First-principles data

LiMgGa (space group Pnma, no. 62); r²SCAN, for the best-conducting or the mean polarisation; lowest plasmon energy for the most conductive or the average polarisation: 12.55 eV
Sr$_4$Ta$_3$VO$_{12}$ (space group R$\bar{3}$, no. 148); r2SCAN; total magnetic moment per atom: 0.10 μB/atom